Simulation summary

crystal, space group, system, functional, result
Ag₂CuAsO₄, "P1, #1", -, r²SCAN, refractive index for light polarized at θ = 28° from z and φ = −83° from x 2.424; refractive index for light polarized at θ = 76° from z and φ = 34° from x 2.493; refractive index for light polarized at θ = 66° from z and φ = 130° from x 2.598
Ba₂SrB₂S₆, "C2/m, #12", at 300 K, r²SCAN+rVV10, κL 1.1 W m⁻¹ K⁻¹; isotopically pure lattice thermal conductivity 1.1 W m⁻¹ K⁻¹; lattice thermal conductivity at a grain size of 100 nm 0.85 W m⁻¹ K⁻¹; thermal diffusivity of the lattice 0.78 mm²/s; constant-volume heat capacity 1.41 MJ/(m³ K); heat-capacity-weighted relative anharmonic linewidth (% of phonon frequency) 4.7
pyrochlore neodymium stannate, -, -, r²SCAN, one-dimensional r.m.s. amplitude of vibration of neodymium atoms at 298 K 0.072 Å; one-dimensional r.m.s. amplitude of vibration of tin atoms at 298 K 0.053 Å; one-dimensional r.m.s. amplitude of vibration of oxygen atoms at 298 K 0.074 Å
Zr₆ON, "R32, #155", -, r²SCAN, λep 0.54; proportion of the total e-ph coupling strength λ carried by the three lowest-lying branches 9 %; superconducting Tc 2.2 K; superconducting Tc from anisotropic theory 2.5 K; McMillan Tc 2.4 K; superconducting transition temperature from the Allen–Dynes formula 2.5 K